Formula  Functional  Interfacial energy [J m⁻²]
Zn/InP(110) interface  r²SCAN  0.70
NiSb/ZnO(0001) interface  r²SCAN  1.15
CoSi2 on Si(001), with segregated In  r²SCAN  1.32
AuGa/GaSb(001) interface  r²SCAN  0.69
Eu/GaN(0001) interface  r²SCAN  0.48
Y3Si5/Si(110) interface, with In segregated at the interface  r²SCAN  1.05
Cd/InAs(001) interface  r²SCAN  0.40
NiAl on ZnO(10-10)  r²SCAN  -0.34
MgRh/6H-SiC(0001) interface  r²SCAN  1.16
CoSi/AlGaAs2(110) interface  r²SCAN  1.72
YGa6 on O-terminated diamond(001)  r²SCAN  -4.43
ScZn on c-BN(001)  r²SCAN  1.89
Sc3RuC4/AlN(000-1) interface  r²SCAN  1.89
IrO2 on AlN(0001)  r²SCAN  -3.99
Ni2B/H-terminated diamond(111) interface  r²SCAN  1.52
Pt2Si on Si(001), with segregated C  r²SCAN  0.83